Al4Ga4P3As5 (Pm), -1.6% strain applied along the [010] axis by r2SCAN => calculated minimum direct band gap 1.497 eV
24R-SiC by HSE06 => calculated minimum direct band gap 3.837 eV; vs observed: SiC (cubic, F-43m): smallest direct gap = 6.0 eV (300 K)